Calculated properties

When BiSiTe3 (P-31m) (at 300 K) is calculated with r2SCAN+rVV10, the frequency below which heat is carried (50%) is 25 cm-1 and the frequency below which heat is carried (90%) is 61 cm-1.
When MnNbO4 (C2/m) (at 300 K) is calculated with r2SCAN+U, the frequency below which heat is carried (50%) is 68 cm-1 and the frequency below which heat is carried (90%) is 273 cm-1.
When Na2Pd3O4 (Immm) (at 600 K) is calculated with r2SCAN meta-GGA, the frequency below which heat is carried (50%) is 93 cm-1 and the frequency below which heat is carried (90%) is 179 cm-1.
We ran r2SCAN+rVV10 on Ag2MnGaSe4 (I-4) (at 300 K) and found that its frequency below which heat is carried (50%) is 23 cm-1 and its frequency below which heat is carried (90%) is 85 cm-1.
When NiPdSi2 (P2_1/m) (at 600 K) is calculated with r2SCAN meta-GGA, the frequency below which heat is carried (50%) is 68 cm-1 and the frequency below which heat is carried (90%) is 153 cm-1.
We ran r2SCAN meta-GGA on europium fluorochloride (EuClF) (P4/nmm) (at 300 K) and found that its frequency below which heat is carried (50%) is 56 cm-1 and its frequency below which heat is carried (90%) is 228 cm-1.
When Ca4BiAsO (I4mm) (at 600 K) is calculated with r2SCAN meta-GGA, the frequency below which heat is carried (50%) is 44 cm-1 and the frequency below which heat is carried (90%) is 230 cm-1.
We ran r2SCAN meta-GGA on α-strontium cyanamide (Pnma) (at 300 K) and found that its frequency below which heat is carried (50%) is 61 cm-1 and its frequency below which heat is carried (90%) is 141 cm-1.